Simulation summary

HSE06 hybrid DFT gives a substitutional Cd dopant (Cd_C) in C (carbon) in Fd-3m (charge +1, spin 3/2, about Td symmetry, nucleus: C with 3 C at 1.49 Å and 1 Cd at 1.92 Å, with the most spin, mean of 4 alike) an isotropic ¹³C hyperfine coupling a of 18.8 MHz, an axial ¹³C hyperfine coupling b (A∥ = a + 2b) of 17.6 MHz, a net spin on the atom (in its Voronoi cell) of 0.435 electrons, a net s spin on the atom (in its PAW sphere) of 0.017 electrons and a net p spin on the atom (in its PAW sphere) of 0.291 electrons.
PBEsol on HSE06 geometries predicts that a pair made of Ge substituting for Si and B substituting for Si (Ge_Si–B_Si) in 4H-silicon carbide in P63mc (4H polytype, charge 0, spin 1/2, on the hexagonal site of Si and the hexagonal site of Si, about C1 symmetry, nucleus: C with 4 Si at 1.89 to 1.90 Å, 2.96 Å from the atom with the most spin) has an isotropic ¹³C hyperfine coupling a of 8.85 MHz, an axial ¹³C hyperfine coupling b (A∥ = a + 2b) of 6.46 MHz and a net spin on the atom (in its Voronoi cell) of 0.059 electrons.